Simulation summary

| Compound | Symmetry | Case | Method | Remark | Result |
|---|---|---|---|---|---|
| 3C-silicon carbide | F-43m, No. 216 | substitutional Pb impurity at the Si site, neutral | PBEsol (partly with r2SCAN force constants) + T-matrix | not checked against measurements; from a small supercell, whose images affect the defect strongly | resonant phonon-scattering frequency 3.2 THz |
| SiO2 (amorphous, dried, strained exposed Si, 1.4 free OH/nm²) | - | reaction [C6H6N]* + Ru(tmm)(CO)3 → [C6H6N]Ru(tmm)(CO)2* + CO (Ru(tmm)(CO)3 = tricarbonyl(trimethylenemethane)ruthenium) at a full inhibitor layer of aniline (bound by aniline → C6H6N* + H*; 1.4 per nm²), less one molecule per cell,, 1.45 nm² cell | ωB97M-V//r2SCAN+rVV10 | not checked against measurements; one patch of a glass that a learned potential made; the separated products may be too high; the slab has a lower form | reaction energy (from the separated reactants to the separated products) 1.10 eV |
| LiF(100) | - | ligand transfer F* + Al(CH3)3 → CH3* + AlF(CH3)2, which hands CH3 to a top Li atom (originally bonded to 5 F), 1.18 nm² cell | RPBE//r2SCAN+rVV10 | not checked against measurements | adsorption energy before reaction (negative if bound) -0.18 eV |
| HCl attack on an In(OH)2(H2O)-AsH2 cluster representing InAs with In–As bond rupture in aqueous medium | - | 3 further explicit waters, etchant at 1 mol/L, its parts already together, a path on which the metal first binds the new group | LC-ωPBE-D3(BJ)/SMD//B3LYP-D4 | this method missed its lab check; includes the metal's uptake of water; the metal may hold too few waters | Gibbs energy of the product complex relative to the separated reactants (25 °C) -25.0 kJ/mol |
| hexagonal palladium silicide | - | - | rev-vdW-DF2 | counts from a falsely ferromagnetic state of an element | harmonic enthalpy of formation at 298 K -0.671 eV/atom |
| amorphous Si3N4 film surface with NH2 and NH site densities of 4.3 and 4.3 nm⁻², respectively | - | bis(ethylcyclopentadienyl)ruthenium adsorbed on a full inhibitor layer of hexafluoroacetylacetone (enol) (bound by Hhfac + NH2* → C5HO2F6* + NH3; 1.7 per nm²), 1.16 nm² cell | rev-vdW-DF2//r2SCAN+rVV10 | not checked against measurements; one patch of a glass that a learned potential made; the slab has a lower form | molecular adsorption energy (negative if bound) -0.57 eV |
| layered hexagonal (held flat) AlN with Ca on 8.33% of the cation sites and Ti on 8.33% of the cation sites | - | stress-free, one quasi-random Al40Ca4Ti4N48 cell | HSE06 on r2SCAN+rVV10 geometries | not checked against measurements | highest filled level relative to the wurtzite phase's (aligned at the anions) 0.62 eV; lowest empty level relative to the wurtzite phase's (aligned at the anions) 0.04 eV |
| amorphous In-Ga-Zn-O (In:Ga:Zn = 1:4:1) | - | In atom (bonded to 6 O; 3.69 Å from the defect) at interstitial H (charge +1; as a hydroxyl; nearest metals Ga at 2.5 Å, Ga at 2.5 Å, Ga at 2.7 Å, Ga at 2.7 Å and Ga at 2.8 Å) | r2SCAN meta-GGA | not checked against measurements; a learned potential made the glass; without the cell's charged background, about 0.2 eV higher per unit of positive charge; with the core hole its sign may differ | initial-state In 1s binding-energy shift (relative to its element's mean in the defect-free film) -0.14 eV; initial-state In 1s binding-energy shift (relative to the same atom without the defect) 0.13 eV |
| interstitial H near the interface of amorphous Al2O3 on β-Ga2O3(-201) | - | 0.0 Å into the β-Ga2O3 from interface 2, bonded to 1 O at charge +1, bonded to 1 Ga at charge -1 | HISS | one site in one model; one charge is only metastable; the H stays a proton, with its electrons on the stack's own atoms; the same calculation in HSE06 missed its lab check | transition level above valence band of β-Ga2O3 (+1/0) 5.86 eV |
| ZnTe | F-43m | 30° Shockley partial, Burgers vector 1/6⟨112⟩, line along ⟨110⟩, glide plane (111), lowest core structure found, dipole array with cores 21 Å apart | r2SCAN meta-GGA | the same calculation in HSE06 missed its lab check | highest filled level above the bulk valence band (over both cores, with a bulk gap of 1.8 eV) 0.44 eV; lowest empty level above the bulk valence band (over both cores, with a bulk gap of 1.8 eV) 1.64 eV |
| TaAl3 (tantalum trialuminide) | I4/mmm, No. 139 | D022 structure, in tension along [110], other stresses relaxed | RPBE | not checked against measurements | engineering tensile strain at the peak stress 17.5 % |
| polar orthorhombic (Pca21) ZrO2 with Sr on 3.12% of the cation sites and compensating vacancies on 1.56% of the O sites | - | clamped to the polar phase's (001) plane at 0% biaxial strain, in its own lowest orientation, one quasi-random Zr31SrO63 cell | r2SCAN meta-GGA | not checked against measurements | theoretical band gap (counting any defect levels) 4.00 eV |
| Ru(0001), with a quarter layer of O in hcp hollows (2×2) | - | Cl atom (bonded to Si, and to Ru of the surface) of intact adsorbed SiCl2, coverage 0.99 per nm² | r2SCAN on r2SCAN+rVV10 geometries | a bond of the surface opens | Bader charge of Cl (ground state) -0.65 e; Bader charge of Cl (with the core hole, counting its charge) -0.06 e; adsorbate's gain of Bader electrons with the core hole (which overstates the charge transfer) 0.62 |
| the second intermediate in the aqueous cleavage of the Si-Si bond of Si(OH)2-Si on an edge of a ten-atom cage cut from silicon and capped with H, as on a (100) face (a cluster model of silicon) by OH⁻ | - | 3 further explicit waters, etchant at 1 mol/L, associative path; at this point: with the bond broken and a new group on the center | B3LYP-D4/C-PCM | - | Si-Si distance (bond to the leaving group) 4.265 Å |
| erbium-doped wurtzite GaN (4.17% of cation sites) | - | stress-free, one quasi-random Ga46Er2N48 cell, lowest unconstrained path found for polarization reversal in 48 formula units | GGA-PBEsol | not checked against measurements | switching barrier 106.1 meV per formula unit |
| gas-phase reaction e + AsHF2 → AsF2 + H⁺ + 2e | - | - | CCSD(T)//ωB97X-D3(BJ) | not checked against measurements | thermochemical threshold energy at 0 K 16.48 eV |